Computed values

compound, symmetry, functional, calculated band gap E_g [eV], experiment
CO2BrCl, No. 4, r2SCAN+rVV10, 2.67, -
YHBr, No. 166, rev-vdW-DF2, 0.00, -
cubic nickel diarsenide, -, PBE, 0.00, "NiAs2 (β, rammelsbergite, marcasite type, Pnnm): band gap = 0.05 eV (ceramic, thermal gap, approximate, from data at 400-500 K, resistivity vs temperature)"
Fe2MnTiSb2, No. 115, PBE, 0.00, -